DFT results

| compound | symmetry | case | method | remark | result |
|---|---|---|---|---|---|
| WMoSi4 | Pmmn | (010) surface, 15.7 Å film | DFT (PBE) | - | density of states within about 0.2 eV of the Fermi level 0.315 states/eV per atom |
| Pt3Ni4 | C2/m | (100) surface, 16.0 Å film | DFT (PBE) | - | density of states within about 0.2 eV of the Fermi level 1.608 states/eV per atom; spin polarisation near the Fermi level -66.09 %; largest spin moment on one atom 0.857 μB |
| tetragonal molybdenum dioxide | - | - | DFT (PBEsol) | - | density of states within about 0.2 eV of the Fermi level 0.524 states/eV per atom; spin polarisation near the Fermi level 32.26 %; largest spin moment on one atom 1.029 μB |
| Al2CS | R3m | (11-20) surface, 5.1 Å film | DFT (PBE) | - | density of states within about 0.2 eV of the Fermi level 0.241 states/eV per atom |
| Cu3Bi2 | P-3m1 | - | PBE+D3 | doubtful | density of states within about 0.2 eV of the Fermi level 0.392 states/eV per atom |
| CoAgAl2 (110) | P4/mmm | film 6.0 angstroms in thickness | DFT (PBEsol) | - | density of states within about 0.2 eV of the Fermi level 0.714 states/eV per atom; spin polarisation near the Fermi level -21.77 %; largest spin moment on one atom 0.391 μB |
| RhCo | P6_3/mmc | - | WC | - | density of states within about 0.2 eV of the Fermi level 1.457 states/eV per atom; mean Fermi velocity 3.004 10⁵ m/s; spin polarisation near the Fermi level -12.96 %; largest spin moment on one atom 1.780 μB |
| delta-tungsten mononitride (11-20) | P-6m2 | film 5.7 angstroms in thickness | PW91 | - | density of states within about 0.2 eV of the Fermi level 0.322 states/eV per atom |